Task: estimate the r2SCAN+rVV10 result for a Pmmn Ag$_3$Sn(001)/Fm$\bar{3}$m LaSe(100) stack.
Answer: work of interfacial separation 1.38 J m-2, shortest interatomic distance across the interface 3.19 angstrom and contact potential difference 2.16 eV